Computed values

According to PET-MAD-S 1.6 (machine-learned potential), Mg$_4$Sb$_2$O$_9$ (P$\bar{3}$c1, trigonal) has a lowest optical phonon frequency at Γ (imaginary shown as negative) of 95.55 cm-1.
According to DFT (PBEsol), orthorhombic NaTaO3 (Pnma) has a lowest optical phonon frequency at Γ (imaginary shown as negative) of 60.62 cm-1, a mean electronic dielectric constant ε$_∞$ of 5.340 and a n$_{avg}$ (long-wavelength limit, mean over directions) of 2.311.
According to MACE-MPA-0 (machine-learned potential), ordered W$_3$Ga$_{0.5}$Al$_{0.5}$ (Pm$\bar{3}$, cubic) has a lowest optical phonon frequency at Γ (imaginary shown as negative) of 101.2 cm-1.
At the LAK level, ordered CdS$_{0.5}$Te$_{0.5}$ (P$\bar{4}$m2, tetragonal) shows a lowest optical phonon frequency at Γ (imaginary shown as negative) of 62.69 cm-1.